DFT results

Ag2CdGeS4 (space group Pmn21); HSE; calculated direct band gap 1.78 eV [observed: Ag2CdGeS4 (orthorhombic, Pna2_1, Pna21): band gap 2.32 eV]
Ti4C3 (space group C2/m), Rh as a dilute alloying solute; GGA-PBEsol; Rh solution energy E_sol 1.45 eV; solution enthalpy ΔH_sol of Rh at the solid solubility limit 2.61 eV; ΔV per Rh atom -0.7 Å³
ZnHf4N3 (space group P63/mmc), Cl as a dilute alloying solute; r²SCAN; ΔH_sol(Cl on N site) 1.38 eV; solution energy of Cl on the N site at saturation 3.97 eV; misfit volume of substitutional chlorine on the nitrogen sublattice 7.8 Å³
CsTm2Cu3Se5 (space group Cmcm); HSE (remark: 4f levels left out); calculated direct band gap 2.24 eV; calculated band-gap energy (incl. SOC) 2.03 eV
Ti7MoCo16Ge8 (space group Fm-3m); r²SCAN; formation enthalpy -0.44 eV per atom
Sc6Mg3O (space group R-3m); r²SCAN; volume 21.4 Å3/atom
ZrSi2 (space group Cmcm), dilute Sb solute; r²SCAN; Sb solution energy E_sol 0.78 eV; solution enthalpy ΔH_sol of Sb at the solid solubility limit 0.78 eV; ΔV per Sb atom 10.2 Å³; heat of solution at saturation minus that from the element 0.00 eV
Zr15GeO32 (space group P1); GGA-PBEsol; formation enthalpy -3.37 eV per atom
TlAgV2O6 (space group C2/c), (100) surface, against: SiC; band alignment (HSE06, as a correction to r2SCAN); HSE06 barrier height min(Φ_e, Φ_h) from SiC (cubic) -0.03 eV
RbAu(SeO4)2 (space group C2/m), (0 0 1) face, against: CdTe; r2SCAN+rVV10; ionisation potential from a semi-local functional 6.19 eV; E_vac − E_CBM (semilocal DFT) 4.37 eV
SrFeIrO6 (space group P312); r²SCAN; volume 13.1 Å3/atom
Heusler Co2MnSn; r2SCAN, by a search for non-collinear orders; total magnetization from a noncollinear calculation 5.20 μB per formula unit
TeO2 (space group P212121); derived from HSE06, and from the study of self-trapping (r2SCAN+rVV10, with the carrier's self-interaction removed), with any spin-orbit correction; calculated energy gap, corrected for any spin-orbit coupling, minus the depth of the self-trapped hole (STH) state measured from the VBM 3.07 eV
Ag4CdGe2S7 (space group Cc), neutral vacant Cd site (VCd), Cd-rich; r²SCAN; E_form 2.92 eV
MgPt2Ga2 (space group Pmmn); r²SCAN; volume 16.7 Å3/atom
OsAsSe (space group P21/c); r²SCAN; bulk modulus 166 GPa
Ba4Ir2O9 (space group P-62m), neutral vacant O site (VO), O-rich; r²SCAN; E_form 2.32 eV
ordered Mg0.2Hg0.8Te (space group I-4); the study of doping limits (r2SCAN+rVV10, against HSE06's band edges); p-type doping limit above the VBM -0.07 eV; n-type dopability limit below the conduction-band minimum (CBM) -0.28 eV
BaZnP2O7 (space group P-1); r2SCAN+rVV10; net magnetization 0.00 μ_B/atom
Hf5BN4 (space group I4/m); r2SCAN+rVV10; mass per unit volume 13.33 g cm⁻³; energy relative to competing phases -1 meV per atom; cohesive energy of the solid 7.68 eV per atom; N(E_F) 0.23 per eV per atom
Ag8In7NbTe8Se8 (space group C2); r2SCAN+rVV10; shear modulus of elasticity 12 GPa; modulus of elasticity in tension 34 GPa
Lu2Mo4O15 (space group P21/c), start: r²SCAN; GW (G₀W₀@r2SCAN); calculated energy band gap 5.89 eV
Ta7Cr (space group R-3m); r²SCAN; mass per unit volume 15.62 g cm⁻³; energy relative to competing phases 66 meV per atom; cohesive energy of the solid 7.34 eV per atom; N(E_F) 1.02 per eV per atom
PbBi2Nb2O9 (space group Cmc21); DD-r2SCANH with spin-orbit coupling; calculated energy band gap 3.74 eV [observed: band gap 2.88 eV (Aurivillius, undoped, single-phase)]
HfTe4 (space group P21/m); HSE; net magnetization 0.00 μ_B/atom
HfMn3 (space group P3m1), (10-10) surface; RPBE (remark: relaxed again to a volume 10% smaller than its try's); RPBE adsorption energy of N -1.99 eV
MgHg2Te3 (space group Cc); HSE06+D3; net magnetization 0.00 μ_B/atom
Ti3Tc2Pd (space group P-3m1), (01-12) face; r²SCAN; surface formation energy 2.56 J/m2
Cu2GeTe3 (space group Imm2); HSE; calculated energy band gap 0.00 eV
HoTaO4 (space group P2/c); HSE (remark: 4f levels left out); calculated direct band gap 6.13 eV
Cu10Cd3Zn2Sn5S20 (space group C2); the study of doping limits (r2SCAN, against HSE06's band edges); n-type dopability limit below the conduction-band minimum (CBM) 0.34 eV; p-type doping limit above the VBM 0.24 eV
Zr4Rh2N (space group Fd-3m), (3 3 1) face; GGA-PBEsol; surface formation energy 2.18 J/m2